Within DFT (PBEsol), P on Ge's site next to interstitial F in diamond-cubic Ge (Fd-3m) (at the measured lattice, charge 0, C3v symmetry) (remark: the cell may be too small) is found to have a smallest bond length r(F–Ge) at the defect centre (64-site cell, one-point Brillouin-zone sampling) of 2.094 Å and an average P–Ge bond length (3 bonds of the defect P, 64-site supercell, single k-point) of 2.409 Å.
Within r2SCAN+rVV10, a surface F atom (bonded to Ge; level with the surface's top heavy atom; one of 6 alike) of fluorinated rutile GeO2(110), with 5.6 terminal F and 5.6 bridging F per nm² is found to have a d(F–Ge) of 1.72 Å.